Calculated properties

Within GGA-PBEsol, a (0001)-oriented film of nickel (about 12 Å thick, with gold in place of the outermost nickel) is found to have a net magnetization of 0.39 Bohr magnetons per atom.